Simulation summary

[DFT (r2SCAN)] gallium(III) nitride [P6_3mc, No. 186], perfect screw dislocation on the (0001) basal plane, Burgers vector 1/3⟨11-20⟩, line along ⟨11-20⟩, core structure: glide set, reconstructed with a double period, dipole array with cores 16 Å apart (remark: not checked against measurements): d_min(Ga-N) at the core = 1.89 angstrom, maximum Ga–N bond length at the dislocation core = 2.12 angstrom, N-N bond length at the dislocation core = 1.55 angstrom, Ga-Ga bond length at the dislocation core = 2.54 angstrom